First-principles data

At the r2SCAN+U level, monoclinic KPb₂MoF₈ (No. 10) shows a mean Bader basin volume (K) of 18.5 Å³, a mean Bader basin volume (Pb) of 21.6 Å³, a mean Bader basin volume (Mo) of 13.1 Å³ and a mean Bader basin volume (F) of 14.8 Å³.

According to r²SCAN, VMn3Ir4 (Pmmm) has an electrons per atom (filled shells, V 3d) of 3.8, a band centre from the Fermi level (filled shells, V 3d) of -2.79 eV, an electrons per atom (filled shells, Mn 3d) of 5.6, a band centre from the Fermi level (filled shells, Mn 3d) of -3.17 eV, an electrons per atom (filled shells, Ir 5d) of 8.0 and a band centre from the Fermi level (filled shells, Ir 5d) of -3.48 eV.

According to r²SCAN, Ti2TaMn3 (P4/mmm) has a formation energy of -0.12 eV/atom.

According to r2SCAN+U, RbW3Cl9 (P-3) has a field gradient Vzz (Rb) of 1.01 ×10²¹ V/m², a field gradient's asymmetry (Rb) of 0.16, a quadrupole coupling size (Rb) of 3.27 MHz, a highest NQR line (Rb) of 1.64 MHz, a field gradient Vzz (W) of -11.2 ×10²¹ V/m² and a field gradient's asymmetry (W) of 0.66.